Computed values

| Compound | System | Theory | Remark | ⁷¹Ga C_Q [MHz] | Asymmetry parameter η of the electric field gradient tensor |
|---|---|---|---|---|---|
| amorphous form of InGaZnO4 | Ga atom (neighbours O at 1.80, 1.86, 1.86 and 1.92 Å; nearest metal Ga at 2.72 Å; 2.75 Å from the defect) at an O vacancy (charge +2; the missing O was bonded to 2 Ga and 1 Zn; nearest metals Ga at 1.6 Å, Zn at 1.9 Å, Zn at 2.5 Å, Ga at 2.8 Å and Zn at 3.1 Å) | r²SCAN | such values missed their lab check; a learned potential made the glass; includes a lasting rearrangement of the glass | 19.2 | 0.69 |